tetragonal Hf2VZn [#123], (110)-oriented surface, 20.8 Å thick layer; hybrid DFT (HSE06) (remark: doubtful: it includes the strain energy of another functional's geometry); surface energy 0.1 J/m2
PtIn2 [Fm-3m], Re substituting for In, 1 in 16; hybrid DFT (HSE06); density of states within about 0.4 eV of the Fermi level 0.405 states/eV per atom
K2TaNbO6 [Imm2]; HISS; calculated widest gap near the Fermi level 4.184 eV; calculated gap between filled and empty levels 4.184 eV; vs experiment: KTa0.5Nb0.5O3 (alloy): band gap 3.6 eV
tetragonal CrIrTi2 [#123]; optPBE-vdW; density of states within about 0.4 eV of the Fermi level 0.801 states/eV per atom
Cu2CdSiSe4 [Pmn21], Ru substituting for Cd, 1 in 4; PET-OMat-S (machine-learned potential); substitution energy 2.8 eV
quadruple perovskite Cu3Fe4O12Sr, neutral Vac_Fe, cell size N_atoms = 40; PBEsol+DMFT; largest lasting moment of a d shell in the paramagnet 4.473 μB; largest instantaneous moment of a d shell 4.535 μB
monoclinic Ge3Ni2Pd4Si5 [#8]; PBEsol+DMFT; largest lasting moment of a d shell in the paramagnet 0.018 μB; largest instantaneous moment of a d shell 0.973 μB; mass enhancement of the quasiparticles 1.044
trigonal Al2NiPd3Zr2 [#156], (11-20)-oriented surface, 8.4 Å thick layer; r2SCAN+rVV10; surface energy 2.1 J/m2
orthorhombic Pb4SnTe5 [#71]; DFT-PBEsol; elastic Debye temperature 193.0 K
tetragonal AlGa4Ni5 [#123], (101)-oriented surface, 8.5 Å thick layer; DFT (LDA); density of states within about 0.2 eV of the Fermi level 0.602 states/eV per atom
Cu3Sn, (0001)-oriented film, ≈8 Å thick, Sn → In substitution at the outermost Sn sites; DFT (LDA); work function 4.9 eV
monoclinic K2S4SbY [#10], neutral Y_Sb, cell size N_atoms = 32; DD-r2SCANH; calculated widest gap near the Fermi level 3.059 eV; calculated gap between filled and empty levels 3.059 eV
V2MoMn [Fm-3m], (110) surface, 10.4 Å film; DFT (r2SCAN); calculated band gap 0.0 eV
In6Ga2TeSe7 [Cm], sheet, 2 layers; r2SCAN+D3(BJ) (remark: doubtful); ionization energy 5.6 eV
orthorhombic IrNb8 [#69], neutral Vac_Ir, cell size N_atoms = 36; DFT (r2SCAN); mean outward shift of the defect site's first shell of neighbours -0.067 Å; largest shift of a host atom 0.085 Å
monoclinic Cu4SnZn8 [#12]; DFT (LDA); density of states within about 0.4 eV of the Fermi level 0.288 states/eV per atom
tetragonal CrN5Nb4 [#87]; r2SCAN+rVV10; volume 10 Å³/atom
orthorhombic Al2Au6Cu [#69], (001)-oriented surface, 6.2 Å thick layer; hybrid DFT (HSE06); calculated band gap 0.0 eV
MoAlN2 [P3m1]; SevenNet-l3i5 (machine-learned potential); volume 12 Å³/atom
chalcopyrite magnesium germanium phosphide, Pb_Ge, 12.5% Pb-doped; hybrid DFT (HSE06); calculated widest gap near the Fermi level 1.964 eV; calculated gap between filled and empty levels 1.964 eV; vs experiment: undoped MgGeP2 (sphalerite, F-43m): band gap 2.0 eV
orthorhombic In3PbRu2 [#69]; DFT (r2SCAN); mean distance from Pb to its 10 nearest neighbours 3.018 Å
HgZnS2 [Cm], (010) surface, 7.9 Å film; DFT-PBEsol; surface energy 0.3 J/m2
tetragonal In3Sc2 [#83]; r2SCAN+SOC; density of states within about 0.2 eV of the Fermi level 0.646 states/eV per atom
tetragonal IrNb3Pt2 [#123], (101)-oriented surface, 8.2 Å thick layer; BLYP (remark: doubtful: it includes the strain energy of another functional's geometry); surface energy 2.0 J/m2